Calculations on GaNi5P [P4/mmm, #123] with DFT (r2SCAN) yield an avg. Bader charge (Ni) of -0.02 e, an avg. Bader charge (Ga) of 0.45 e and an avg. Bader charge (P) of -0.34 e.

With DFT (r2SCAN), we obtain for LaPtCuGa5 [Imm2] an avg. Bader charge (La) of 1.55 e, an avg. Bader charge (Pt) of -1.47 e, an avg. Bader charge (Cu) of -0.51 e and an avg. Bader charge (Ga) of 0.09 e.

Calculations on Ga4Y3Zn4 [Immm, #71] with DFT (r2SCAN) yield an avg. Bader charge (Y) of 1.66 e, an avg. Bader charge (Zn) of -0.44 e and an avg. Bader charge (Ga) of -0.80 e.

Calculations on CsEuMgSe3 [Cmcm, #63] with r2SCAN+rVV10 yield an avg. Bader charge (Cs) of 0.81 e, an avg. Bader charge (Eu) of 1.67 e, an avg. Bader charge (Mg) of 1.63 e and an avg. Bader charge (Se) of -1.37 e.

With DFT (r2SCAN), we obtain for V12CoSi3 [Pmmm] an avg. Bader charge (V) of 0.50 e, an avg. Bader charge (Co) of -1.55 e and an avg. Bader charge (Si) of -1.49 e.

Calculations on Bi3In8 [C2/m, #12] with r2SCAN+rVV10 yield an avg. Bader charge (In) of 0.10 e and an avg. Bader charge (Bi) of -0.26 e.

With DFT (r2SCAN), we obtain for Hf2ZrRu [P4/mmm] an avg. Bader charge (Hf) of 0.79 e, an avg. Bader charge (Zr) of 0.28 e and an avg. Bader charge (Ru) of -1.79 e.

Calculations on Al4MnRu3 [I4/mmm, #139] with DFT (r2SCAN) yield an avg. Bader charge (Mn) of -0.01 e, an avg. Bader charge (Ru) of -2.54 e and an avg. Bader charge (Al) of 1.91 e.

With DFT (r2SCAN), we obtain for Ga6YZn6 [Immm, #71] an avg. Bader charge (Y) of 1.62 e, an avg. Bader charge (Zn) of -0.04 e and an avg. Bader charge (Ga) of -0.23 e.

With DFT (r2SCAN), we obtain for Ta7V6 [R-3m, #166] an avg. Bader charge (Ta) of -0.04 e and an avg. Bader charge (V) of 0.04 e.

With r2SCAN+U, we obtain for BiMnO4 [I41md, #109] an avg. Bader charge (Bi) of 2.57 e, an avg. Bader charge (Mn) of 1.90 e and an avg. Bader charge (O) of -1.12 e.

With DFT (r2SCAN), we obtain for B4RuZr [Cmmm, #65] an avg. Bader charge (Zr) of 1.91 e, an avg. Bader charge (Ru) of -0.05 e and an avg. Bader charge (B) of -0.47 e.

With r2SCAN+rVV10, we obtain for In2Ge3Br8 [C2/m] an avg. Bader charge (In) of 0.76 e, an avg. Bader charge (Ge) of 1.00 e and an avg. Bader charge (Br) of -0.57 e.

Calculations on Ca4LaPd5 [P4/mmm] with DFT (r2SCAN) yield an avg. Bader charge (Ca) of 1.34 e, an avg. Bader charge (La) of 1.38 e and an avg. Bader charge (Pd) of -1.35 e.

With DFT (r2SCAN), we obtain for GaZnZr6 [P4/mmm, #123] an avg. Bader charge (Zr) of 0.49 e, an avg. Bader charge (Zn) of -1.38 e and an avg. Bader charge (Ga) of -1.57 e.